Calculated properties

Bi2Cu2O2SeS [P4mm, No. 99] was studied in r2SCAN, where its εs equals 104.0.